{"formula": "reaction Co(EtCp)2* + H* → Co(EtCp)* + EtCpH* on Co/Si-terminated CoSi2(110)", "case": "EtCpH: 1-ethylcyclopentadiene", "xc": "rev-vdW-DF2", "remark": "DFT didn't follow the whole path", "length of the breaking Co-C bond in the transition state [Å]": 2.01, "d_TS(C-H), forming bond [Å]": 2.88, "magnitude of the imaginary frequency at the transition state in the rigid-slab approximation [cm⁻¹]": 45, "net atomic Bader charges summed over the adsorbate in the transition state [e]": -0.69, "ZPE correction to the forward barrier [eV]": -0.13}